C1 Ga1 Nb1 Ti1 (space group No. 187)
functional: HSE06
calculated E_gap: 0.00 eV